Calculated properties

HSE06+rVV10 on r2SCAN+rVV10 geometries run on one Ag atom on a free-standing 1H-MoSe₂ sheet with an isolated Mo vacancy (remark: the same calculation in r2SCAN+rVV10 missed its lab check) finished: binding energy at the most stable site, relative to the free atom (positive = bound) = 3.78 eV, most favourable site energy, adatom on the perfect sheet taken as zero = -3.05 eV
rev-vdW-DF2 on r2SCAN+rVV10 geometries run on one Fe adatom on free-standing monolayer 1H-MoS₂ with one Mo replaced by Nb (remark: the same calculation in r2SCAN+rVV10 missed its lab check) finished: binding energy at the most stable site, relative to the free atom (positive = bound) = 3.37 eV, most favourable site energy, adatom on the perfect sheet taken as zero = -1.09 eV
RPBE on rescaled r2SCAN geometries run on CuAl₂ (space group I4/mcm), interstitial-interstitial C–O complex, θ phase structure, 96-site supercell, 3.50 Å apart, sharing 1 host neighbour, C beside 5 Al, O beside 4 Al (remark: not checked against measurements) finished: pair binding energy (positive when binding is favorable) = 0.086 eV
HSE06+rVV10 on r2SCAN+rVV10 geometries run on one Sc atom on a perfect, vacancy-free 1H-WS₂ ML sheet (freestanding) (remark: the same calculation in r2SCAN+rVV10 missed its lab check) finished: binding energy at the most stable site, relative to the free atom (positive = bound) = 1.43 eV, transition-state energy relative to the isolated atom, for passage through the sheet = 2.03 eV
rev-vdW-DF2 on r2SCAN+rVV10 geometries run on one N atom on free-standing pristine monolayer h-BN (remark: barely checked against measurements) finished: binding energy at the most stable site (relative to the free atom, positive if bound) = 0.52 eV, energy relative to ½ N2 (at its deepest site) = 4.60 eV
r2SCAN+rVV10 run on Rh on free-standing 1L h-BN with a V_B whose 3 under-coordinated rim atoms are replaced by O (remark: this method missed its lab check) finished: binding energy at the most stable site, relative to the free atom (positive = bound) = 1.05 eV, transition-state energy relative to the isolated atom, for passage through the sheet = 0.70 eV, energy change on moving one Rh atom from the bulk to its most stable site = 4.73 eV, E_f of the penetration transition state (μ_Rh = bulk Rh) = 6.49 eV, most favourable site energy, adatom on the perfect sheet taken as zero = -0.05 eV, transition-state energy for passing through the sheet, relative to an adatom on the pristine sheet = 1.70 eV
r2SCAN run on Cu (space group Fm3̄m), substitutional Mg-S pair (both on Cu sites), 108-site supercell (remark: this method missed its lab check on indium's pairs in Cu and Ag) finished: Eb of the most stable configuration found (Eb > 0 for attraction) = 0.187 eV
rev-vdW-DF2 on r2SCAN+rVV10 geometries run on Zn single atom on a free-standing 1H-WS₂ monolayer with a single O-for-S substitution in the top S layer (remark: the same calculation in r2SCAN+rVV10 missed its lab check) finished: binding energy at the most stable site, relative to the free atom (positive = bound) = 0.23 eV, transition-state energy relative to the isolated atom, for passage through the sheet = 6.43 eV, most favourable site energy, adatom on the perfect sheet taken as zero = -0.09 eV, transition-state energy for passing through the sheet, relative to an adatom on the pristine sheet = 6.58 eV